a-Si$_3$N$_4$ with F and NH (rearranged structure), one impact of a neutral 25 eV Br atom, incident along the normal, on a line that passes 1.77 Å from H 0.7 Å above the top and 1.30 Å from N at the top, slab at 0 K, at the moment of the greatest force on the projectile by PBEsol on r²SCAN geometries (remark: not checked against measurements; one trajectory, not a mean; a learned potential made the glass) => potential energy relative to the slab at rest and the projectile at infinity 8.94 eV
a-Ga-Zn-O (cation ratio Ga:Zn = 1:1), O atom (bonded to 1 Ga and 3 Zn; to 1 Ga and 2 Zn without the defect; 2.76 Å from the defect) at an O vacancy with one H 3.9 Å away (charge -1; as H on metal; the missing O was bonded to 3 Ga; the metals nearest to the vacant site are Ga at 1.3 Å, Ga at 1.5 Å, Zn at 1.8 Å, Zn at 3.2 Å and Zn at 3.3 Å) by r²SCAN (remark: such values missed their lab check; a learned potential made the glass; metals trap two of the electrons) => NQCC C_Q for ¹⁷O 4.23 MHz, quadrupole asymmetry parameter η 0.30
reaction SiH$_2$I$_2$* → SiH$_2$I* + I* on Ni/Si-terminated NiSi(111) with 1.9 dmap (1-dimethylamino-2-propoxide) per nm² preadsorbed, 1.54 nm² cell, dmap: 1-dimethylamino-2-propoxide by r²SCAN+rVV10//rev-vdW-DF2 (remark: the same calculation in rev-vdW-DF2 missed its lab check on clean surfaces' barriers; the layer has a lower arrangement that the search missed) => activation energy (E$_a$) relative to the adsorbed reactant state 0.27 eV, reverse activation energy relative to the separately adsorbed products 1.71 eV, transition-state level on the energy profile, with the gas-phase reactant as zero -0.75 eV
3C-silicon carbide, Si-site Y ($\mathrm{Y_{Si}}$), charge +1, 2 unpaired electrons, no free-carrier scattering, 1e20 defects/cm³ by PBEsol (partly with r²SCAN force constants) + T-matrix and Boltzmann transport (remark: the same calculation in r2SCAN missed its lab check on dopants that give free carriers; leaves out scattering by the defect's spin or reorientation; from a small supercell, whose images affect the defect strongly) => avg. phonon-defect scattering rate (ΔM only, f = 2 THz) 0.43 ns⁻¹, avg. phonon-defect scattering rate (ΔM only, f = 3 THz) 3.1 ns⁻¹, avg. phonon-defect scattering rate (ΔM only, f = 4 THz) 18 ns⁻¹, avg. phonon-defect scattering rate (ΔM only, f = 6 THz) 270 ns⁻¹, avg. phonon-defect scattering rate (ΔM only, f = 8 THz) 86 ns⁻¹, avg. phonon-defect scattering rate (ΔM only, f = 12 THz) 56 ns⁻¹
rutile titanium dioxide, Ti-site Mg complexed with H in an interstitial position ($\mathrm{Mg_{Ti}}$–$\mathrm{H_{i}}$), charge 0, spin 1/2, about C1 symmetry, nucleus: O with 3 Ti at 1.92 to 2.01 Å, 2.69 Å from the atom with the most spin by PBEsol on HSE06 geometries (remark: this charge is never the stable one) => isotropic hyperfine parameter a for ¹⁷O -2.99 MHz, uniaxial hyperfine constant b of the oxygen-17 nucleus (A∥ = a + 2b) -6.73 MHz, quadrupolar coupling constant χ of oxygen-17 1.04 MHz, net spin within the atom's Voronoi cell 0.042 electrons
amorphous In-Ga oxide (In:Ga = 3:1), O atom (bonded to 3 In at 2.05 to 2.22 Å), defect-free, quenched sample 8 by HSE06 on r²SCAN geometries (remark: such values missed their lab check; a learned potential made the glass) => NQCC C_Q for ¹⁷O 5.28 MHz
bare monoclinic-phase ZrO$_2$($\bar{1}$11), reaction InMe3 → InMe2* + Me* (dissociative adsorption), 1.33 nm² cell by r²SCAN+rVV10 (remark: the saddle may be that of another motion) => zero-point correction to the barrier height measured from the adsorbed reactants -0.02 eV, ZPE contribution to the barrier height measured from the separated reactants -0.02 eV
MoCl$_5$ on amorphous Al$_2$O$_3$ (7.2 F per nm²), coverage 0.90 per nm², reacted: split into MoCl4 (on Al and O) and Cl (on Al), 1 Mo-Cl bond opened by RPBE-D3//r²SCAN+rVV10 (remark: not checked against measurements; one small patch, and a learned potential made the glass; the surface is metastable, as it has a lower form; other products may be lower) => reactive chemisorption energy, gas-phase reference (negative = exothermic) -1.75 eV
non-crystalline HfO$_2$ layer over a non-crystalline In$_2$O$_3$ underlayer, O atom (bonded to 3 In at 2.08 to 2.19 Å; 3.0 Å from the defect's centre; 3.1 Å into the amorphous In2O3 from the interface) at an In vacancy with added 3 H (charge +2; 3.5 Å into the amorphous In2O3 from the interface) in a stack by HSE (remark: one small model of the interface; includes a wider rearrangement of the stack) => IAO atomic charge of oxygen in the electronic ground state -0.83 e
Si–O bond scission in SiF$_3$-OSiH$_3$, a molecular model of SiO$_2$, via acidic hydrolysis with H$_3$O⁺ in water, 6 further explicit waters, etchant at 1 mol/L, associative path by PBE0-D3(BJ)/SMD//B3LYP-D4 (remark: this method missed its lab check; probably too high, as the hydronium must stay beside the bond) => G$_{rel}$ of the product complex (25 °C, reference: infinitely separated reactants) 32.3 kJ mol⁻¹
amorphous InGaZnO_x (In/Ga/Zn molar ratio 1/4/1), O atom (bonded to 1 In and 2 Ga; 3.62 Å from the defect) at interstitial H (charge -1; as H on metal; nearest metals Zn at 1.8 Å, In at 1.9 Å, Ga at 2.9 Å, Zn at 2.9 Å and In at 3.1 Å) by LAK on r²SCAN geometries (remark: such values missed their lab check; a learned potential made the glass; usually not the lowest form at this charge) => NQCC C_Q for ¹⁷O 4.22 MHz
W$_2$N (ditungsten nitride) (I4$_1$/amd), freestanding nanowire (growth direction [100], diameter 0.46 nm), 6 atoms per repeat, as W4N2 by r²SCAN (remark: magnetic here, unlike the bulk, perhaps spuriously; another spin state competes) => N(E$_F$) 0.429 states/(eV atom)
HfO$_2$ (hafnium oxide) (Pca2$_1$), Hf-site Sr ($\mathrm{Sr_{Hf}}$), net spin 1 μB at charge -1 and 0 μB at charge -2 by DD-r²SCAN (remark: one charge is never the lowest (negative U)) => ΔQ in the one-dimensional configuration coordinate diagram (-1/-2) 3.38 amu^½ Å, maximum atomic displacement between charge states -1 and -2 0.25 Å
ordered In$_{0.25}$Al$_{0.75}$P (P$\bar{4}$3m), In-site Nb ($\mathrm{Nb_{In}}$), an ordered alloy by r²SCAN (remark: the spin is unsure) => unpaired-electron count n$_{unp}$ at a net charge of +2 0.0, unpaired-electron count n$_{unp}$ at a net charge of +1 1, unpaired-electron count n$_{unp}$ at a net charge of 0 2, local magnetic moment on the Nb atom in charge state +1, within its PAW sphere 0.71 Bohr magnetons, local magnetic moment on the Nb atom in charge state 0, within its PAW sphere 1.32 Bohr magnetons
initially bare TiN(100), after adsorbing 2.8 I per nm², reaction I(g) → I(surface), 0.71 nm² cell by r²SCAN+rVV10 (remark: not checked against measurements) => average ΔE of reaction over the coverage range from zero to the present coverage -3.00 eV
AlH$_3$(N(CH$_3$)$_3$) adsorbate on the Al-terminated (100) surface of NiAl by detailed balance with unit sticking on rev-vdW-DF2 (remark: this method missed its lab check on binding energies) => log10 k$_{des}$(200 °C) in s⁻¹ -11.0, log10 k$_{des}$(300 °C) in s⁻¹ -6.0, log10 k$_{des}$(400 °C) in s⁻¹ -2.5